{"formula": "rhombohedral Mo3N2", "sg": "R-3m, No. 166", "case": "(10-11) surface, film thickness 9.8 Å", "xc": "mBEEF", "work function φ [eV]": 4.4}